When the H2O2-induced oxidation in water of the Si–Ge linkage in a SiH2F–GeH3 cluster representing SiGe (3 extra explicit H2O, [etchant] = 1 M, multistep oxidation pathway) is calculated with DLPNO-CCSD(T)/CBS//B3LYP-D4 plus ωB97M-V/SMD solvation (remark: this method missed its lab check; the change with temperature is unreliable; ωB97M-V's barriers for Ge and SiGe are far above those from measured etch rates), the log10 of the Eyring rate per bond in s⁻¹ (80 °C, 1 mol/L of etchant) is -1.2.
When the Si(OH)3-NH2 + H2SO4 reaction in water (Si–N bond breaking, silicon nitride cluster model) (3 additional explicit water molecules, 1 M preassociated etchant, associative pathway) is calculated with PBE0-D3(BJ)/SMD//B3LYP-D4 (remark: this method missed its lab check; the change with temperature is unreliable; ωB97M-V's Si-N barriers are far below those from measured etch rates), the log10 of the Eyring rate per bond in s⁻¹ (80 °C, 1 mol/L of preassociated etchant) is 8.7 and the log10 of the Eyring rate per bond in s⁻¹ (160 °C, 1 mol/L of preassociated etchant) is 9.8.
We ran PBE0-D3(BJ)/SMD//B3LYP-D4 on Si–O bond cleavage in Si(OH)3-OGe(OH)3 (a cluster model of SiGe oxide) by HF and H3O⁺ in aqueous solution (3 additional explicit water molecules, 1 M preassociated etchant, associative pathway) (remark: this method missed its lab check; the change with temperature is unreliable) and found that its log10 of the Eyring rate per bond in s⁻¹ (80 °C, 1 mol/L of preassociated etchant) is 2.7.
When aqueous-phase Si–C scission by F⁻ in the SiF3-CH(SiH3)2 cluster model of SiC or SiCO (microsolvated by 3 extra waters, 1 mol/L etchant, associative route) is calculated with DLPNO-CCSD(T)/CBS//B3LYP-D4 plus ωB97M-V/SMD solvation (remark: this method missed its lab check; the change with temperature is unreliable), the log10 of the Eyring rate per bond in s⁻¹ (80 °C, 1 mol/L of etchant) is -5.8.
We ran r²SCAN-D4/SMD//B3LYP-D4 on the aqueous cleavage of the Si-N bond of Si(NHSiH3)(OSiH3)(OH)-NHSiH3 (a cluster model of silicon oxynitride) by H3PO4 (3 further explicit waters, etchant at 1 mol/L, associative path) (remark: this method missed its lab check; the change with temperature is unreliable; ωB97M-V's Si-N barriers are far below those from measured etch rates) and found that its log10 of the Eyring rate per bond in s⁻¹ (80 °C, 1 mol/L of etchant) is 4.4 and its log10 of the Eyring rate per bond in s⁻¹ (160 °C, 1 mol/L of etchant) is 3.7.
When the aqueous cleavage of the Ga-O bond of [Ga(H2O)5-OH2]³⁺ by water (pure water, 3 explicit water molecules added, exchange of coordinated water with solvent) is calculated with r²SCAN-D4/SMD//B3LYP-D4 (remark: this method missed its lab check; the change with temperature is unreliable; continuum solvation is poor at so high a charge; ωB97M-V's barriers on metals are below measured ones), the log10 of the Eyring rate per bond in s⁻¹ (80 °C, in pure water) is 5.4 and the log10 of the Eyring rate per bond in s⁻¹ (160 °C, in pure water) is 6.7.
When the aqueous cleavage of the Si-N bond of Si(OH)-NH at a corner of the cage Si4(NH)6, whose other corners bear H (a cluster model of silicon nitride) by HF with H3O⁺ (3 further explicit waters, etchant at 1 mol/L, its parts already together, direct path with no adduct) is calculated with LC-ωPBE-D3(BJ)/SMD//B3LYP-D4 (remark: this method missed its lab check; the change with temperature is unreliable; ωB97M-V's Si-N barriers are far below those from measured etch rates), the log10 of the Eyring rate per bond in s⁻¹ (80 °C, 1 mol/L of preassociated etchant) is 10.8.
We ran r²SCAN-D4/SMD//B3LYP-D4 on the aqueous cleavage of the Si-Si bond of Si(SiH3)F2-SiH3 (a cluster model of silicon) by two HF (3 further explicit waters, etchant at 1 mol/L, its parts already together, associative path) (remark: this method missed its lab check; the change with temperature is unreliable) and found that its log10 of the Eyring rate per bond in s⁻¹ (80 °C, 1 mol/L of preassociated etchant) is -1.0.
When the wet-etch step in which aqueous OH⁻ breaks the Si-H bond of the silicon model cluster Si(SiH3)3-H (microsolvated by 3 extra waters, 1 mol/L etchant, associative route) is calculated with LC-ωPBE-D3(BJ)/SMD//B3LYP-D4 (remark: this method missed its lab check; the change with temperature is unreliable), the log10 of the Eyring rate per bond in s⁻¹ (80 °C, 1 mol/L of etchant) is -0.3.
We ran ωB97M-V/C-PCM//B3LYP-D4 on aqueous-phase Si–O bond scission in the SiO2 model cluster Si(OH)3-OSi(OH)3 by H2O with the assistance of ethylenediamine (EDA) (microsolvated by 3 extra waters, 1 mol/L etchant, associative route) (remark: this method missed its lab check; the change with temperature is unreliable) and found that its log10 of the Eyring rate per bond in s⁻¹ (80 °C, 1 mol/L of etchant) is 4.5.
We ran LC-ωPBE-D3(BJ)/SMD//B3LYP-D4 on In-P bond breaking by H2O in the water-solvated In(OH)2(H2O)-PH2 cluster model of InP (extra explicit H2O: 4, medium: pure water, reaction: hydrolysis) (remark: this method missed its lab check; the change with temperature is unreliable; rough, as its top isn't a saddle; the metal has fewer neighbors than in many solids, so may react far more easily than its film; the metal may hold too few waters; ωB97M-V's barriers on metals are below measured ones) and found that its log10 of the Eyring rate per bond in s⁻¹ (80 °C, in pure water) is -4.0 and its log10 of the Eyring rate per bond in s⁻¹ (160 °C, in pure water) is -2.6.
We ran PBE0-D3(BJ)/SMD//B3LYP-D4 on the aqueous cleavage of the Si-H bond of Si-H at a corner of a ten-atom cage cut from silicon and capped with H, as on a (111) face (a cluster model of silicon) by HF2⁻ (microsolvated by 3 extra waters, 1 mol/L etchant, associative route) (remark: this method missed its lab check; the change with temperature is unreliable) and found that its log10 of the Eyring rate per bond in s⁻¹ (80 °C, 1 mol/L of etchant) is -6.4.
When the aqueous cleavage of the Si-N bond of Si(NHSiH3)(OSiH3)(OH)-NHSiH3 (a cluster model of silicon oxynitride) by water (3 further explicit waters, in pure water, associative path) is calculated with PBE0-D3(BJ)/SMD//B3LYP-D4 (remark: this method missed its lab check; the change with temperature is unreliable; ωB97M-V's Si-N barriers are far below those from measured etch rates), the log10 of the Eyring rate per bond in s⁻¹ (80 °C, in pure water) is -0.6 and the log10 of the Eyring rate per bond in s⁻¹ (160 °C, in pure water) is -0.1.
When the aqueous oxidation of the Si-C bond of Si(OH)3-CH2SiH3 (a cluster model of SiC or SiCO) by HO2⁻ (3 extra explicit H2O, [etchant] = 1 M, multistep oxidation pathway) is calculated with LC-ωPBE-D3(BJ)/SMD//B3LYP-D4 (remark: this method missed its lab check; the change with temperature is unreliable), the log10 of the Eyring rate per bond in s⁻¹ (80 °C, 1 mol/L of etchant) is -10.2.
When the cleavage of the Si–N bond by aqueous F⁻ in the Si(CH3)(NH2)2-NHSiH3 cluster model of SiCN (microsolvated by 3 extra waters, 1 mol/L etchant, associative route) is calculated with DLPNO-CCSD(T)/CBS//B3LYP-D4 plus ωB97M-V/SMD solvation (remark: this method missed its lab check; the change with temperature is unreliable; ωB97M-V's Si-N barriers are far below those from measured etch rates), the log10 of the Eyring rate per bond in s⁻¹ (80 °C, 1 mol/L of etchant) is -3.1.
We ran LC-ωPBE-D3(BJ)/SMD//B3LYP-D4 on the reaction of Si(OSiH3)2(OH)–OSiH3 (model compound for SiO2) with H3PO4 and the H3O⁺ ion that cleaves the Si–O linkage in water (3 additional explicit water molecules, 1 M preassociated etchant, associative pathway) (remark: this method missed its lab check; the change with temperature is unreliable) and found that its log10 of the Eyring rate per bond in s⁻¹ (80 °C, 1 mol/L of preassociated etchant) is 1.4 and its log10 of the Eyring rate per bond in s⁻¹ (160 °C, 1 mol/L of preassociated etchant) is 1.4.
We ran PBE0-D3(BJ)/SMD//B3LYP-D4 on the aqueous oxidation of the Si-H bond of Si(SiH3)2(OH)-H (a cluster model of silicon) by peracetic acid (3 further explicit waters, etchant at 1 mol/L, multistep oxidation) (remark: this method missed its lab check; the change with temperature is unreliable) and found that its log10 of the Eyring rate per bond in s⁻¹ (80 °C, 1 mol/L of etchant) is -1.0.
We ran ωB97M-V/C-PCM//B3LYP-D4 on Ge-O bond breaking by acid hydrolysis (H3O⁺, aqueous) in the Ge(OH)F2-OGe(OH)3 cluster model of GeO2 (microsolvated by 3 extra waters, 1 mol/L etchant, associative route) (remark: this method missed its lab check; the change with temperature is unreliable; probably too high, as the hydronium must stay beside the bond) and found that its log10 of the Eyring rate per bond in s⁻¹ (80 °C, 1 mol/L of etchant) is 1.2 and its log10 of the Eyring rate per bond in s⁻¹ (160 °C, 1 mol/L of etchant) is 1.1.
When Si–Si bond scission by OH⁻ in water for the silicon model cluster Si(SiH3)F2–SiH3 (microsolvated by 3 extra waters, 1 mol/L etchant, associative route) is calculated with r²SCAN-D4/SMD//B3LYP-D4 (remark: this method missed its lab check; the change with temperature is unreliable), the log10 of the Eyring rate per bond in s⁻¹ (80 °C, 1 mol/L of etchant) is 6.9.
We ran DLPNO-CCSD(T)/CBS//B3LYP-D4 plus ωB97M-V/SMD solvation on the aqueous cleavage of the Si-H bond of Si(NH2)3-H (a cluster model of hydrogen-rich nitride or polysilazane) by OH⁻ (microsolvated by 3 extra waters, 1 mol/L etchant, associative route) (remark: this method missed its lab check; the change with temperature is unreliable) and found that its log10 of the Eyring rate per bond in s⁻¹ (80 °C, 1 mol/L of etchant) is 1.1.
When the aqueous cleavage of the Si-Si bond of SiF3-SiH3 (a cluster model of silicon) by OH⁻ (3 further explicit waters, etchant at 1 mol/L, associative path) is calculated with ωB97M-V/C-PCM//B3LYP-D4 (remark: this method missed its lab check; the change with temperature is unreliable), the log10 of the Eyring rate per bond in s⁻¹ (80 °C, 1 mol/L of etchant) is 2.9.
When the Zn-O cleavage step in wet etching of In, Ga, Zn or Sn oxide (e.g. IGZO or ITO) with aqueous HCl (cluster model Zn(OH)(H2O)2-OZn(OH)(H2O)2) (with 3 extra waters treated explicitly, 1 mol L⁻¹ preassembled etchant, metal first coordinates the incoming group) is calculated with LC-ωPBE-D3(BJ)/SMD//B3LYP-D4 (remark: this method missed its lab check; the change with temperature is unreliable; the metal has fewer neighbors than in many solids, so may react far more easily than its film; the metal may hold too few waters; ωB97M-V's barriers on metals are below measured ones; forms with a further bridge, which can be much lower, were left out), the log10 of the Eyring rate per bond in s⁻¹ (80 °C, 1 mol/L of preassociated etchant) is 5.9.
When the aqueous cleavage of the B-O bond of [B(OH)F2-OSiH3]⁻ (a cluster model of borosilicate glass) by acid hydrolysis with H3O⁺ (microsolvated by 3 additional H2O, c(etchant) = 1 mol/L, dissociative path) is calculated with DLPNO-CCSD(T)/CBS//B3LYP-D4 plus ωB97M-V/SMD solvation (remark: this method missed its lab check; the change with temperature is unreliable; rough, as its top isn't a saddle), the log10 of the Eyring rate per bond in s⁻¹ (80 °C, 1 mol/L of etchant) is 3.9 and the log10 of the Eyring rate per bond in s⁻¹ (160 °C, 1 mol/L of etchant) is 3.9.
When aqueous Zr–N bond scission via acid hydrolysis with H3O⁺ in a ZrF3-NHZr(OH)3 cluster representing the oxidized surface of zirconium nitride (with 3 extra water molecules treated explicitly, 1 mol L⁻¹ etchant, via hydrolysis) is calculated with LC-ωPBE-D3(BJ)/SMD//B3LYP-D4 (remark: this method missed its lab check; the change with temperature is unreliable; the metal has fewer neighbors than in many solids, so may react far more easily than its film; the metal may hold too few waters; ωB97M-V's barriers on metals are below measured ones; forms with a further bridge, which can be much lower, were left out), the log10 of the Eyring rate per bond in s⁻¹ (80 °C, 1 mol/L of etchant) is 3.8 and the log10 of the Eyring rate per bond in s⁻¹ (160 °C, 1 mol/L of etchant) is 5.5.
When the breaking of the Al-O bond in a cluster model of Al2O3, Al(OH)F(H2O)-OAl(OH)2(H2O), on reaction with HF in the aqueous phase (3 extra explicit H2O, [etchant] = 1 M, incoming ligand coordinates to the metal first) is calculated with r²SCAN-D4/SMD//B3LYP-D4 (remark: this method missed its lab check; the change with temperature is unreliable; the metal has fewer neighbors than in many solids, so may react far more easily than its film; the metal may hold too few waters; ωB97M-V's barriers on metals are below measured ones; forms with a further bridge, which can be much lower, were left out), the log10 of the Eyring rate per bond in s⁻¹ (80 °C, 1 mol/L of etchant) is 4.0.
When HF-mediated hydrolytic cleavage of the Si–Si bond of the silicon model cluster Si(SiH3)2(OH)-SiH3 in water (microsolvated by 3 extra waters, 1 mol/L etchant, associative route) is calculated with r²SCAN-D4/SMD//B3LYP-D4 (remark: this method missed its lab check; the change with temperature is unreliable), the log10 of the Eyring rate per bond in s⁻¹ (80 °C, 1 mol/L of etchant) is -6.9.
When the Si–Br bond-breaking reaction of SiH(SiH3)2–Br, a cluster model for Si following halogen-based etching, with HF2⁻(aq) (microsolvated by 3 extra waters, 1 mol/L etchant, associative route) is calculated with PBE0-D3(BJ)/SMD//B3LYP-D4 (remark: this method missed its lab check; the change with temperature is unreliable), the log10 of the Eyring rate per bond in s⁻¹ (80 °C, 1 mol/L of etchant) is 3.1.
When the aqueous oxidation of the Si-Si bond of SiH(SiH3)F-SiH3 (a cluster model of silicon) by HO2⁻ (3 further explicit waters, etchant at 1 mol/L, multistep oxidation) is calculated with LC-ωPBE-D3(BJ)/SMD//B3LYP-D4 (remark: this method missed its lab check; the change with temperature is unreliable; rough, as its top isn't a saddle), the log10 of the Eyring rate per bond in s⁻¹ (80 °C, 1 mol/L of etchant) is 5.5.
We ran r²SCAN-D4/SMD//B3LYP-D4 on the aqueous cleavage of the Si-Si bond of SiH3-SiH3 (a cluster model of silicon) by F⁻ (microsolvated by 3 extra waters, 1 mol/L etchant, associative route) (remark: this method missed its lab check; the change with temperature is unreliable) and found that its log10 of the Eyring rate per bond in s⁻¹ (80 °C, 1 mol/L of etchant) is -2.2.
When the Hf(OH)3-OHf(OH)3 + HF2⁻ + NH4⁺ reaction (aqueous, Hf-O cleavage, HfO2 cluster model) (with 3 extra waters treated explicitly, 1 mol L⁻¹ preassembled etchant, metal first coordinates the incoming group) is calculated with r²SCAN-D4/SMD//B3LYP-D4 (remark: this method missed its lab check; the change with temperature is unreliable; the metal has fewer neighbors than in many solids, so may react far more easily than its film; the metal may hold too few waters; ωB97M-V's barriers on metals are below measured ones; forms with a further bridge, which can be much lower, were left out), the log10 of the Eyring rate per bond in s⁻¹ (80 °C, 1 mol/L of preassociated etchant) is 1.0.
We ran ωB97M-V/C-PCM//B3LYP-D4 on the aqueous cleavage of the Si-N bond of Si(NHSiH3)3-NH2 (a cluster model of silicon nitride) by HF with acetic acid (3 further explicit waters, etchant at 1 mol/L, its parts already together, associative path) (remark: this method missed its lab check; the change with temperature is unreliable; ωB97M-V's Si-N barriers are far below those from measured etch rates) and found that its log10 of the Eyring rate per bond in s⁻¹ (80 °C, 1 mol/L of preassociated etchant) is 8.2.
When the cleavage by aqueous H3PO4 of the Si-O bond of the Si(OH)2-O unit in cyclic Si(OH)2O(SiH2O) (a model cluster for strained SiO2) (microsolvated by 3 extra waters, 1 mol/L etchant, associative route) is calculated with ωB97M-V/C-PCM//B3LYP-D4 (remark: this method missed its lab check; the change with temperature is unreliable), the log10 of the Eyring rate per bond in s⁻¹ (80 °C, 1 mol/L of etchant) is 8.4 and the log10 of the Eyring rate per bond in s⁻¹ (160 °C, 1 mol/L of etchant) is 7.2.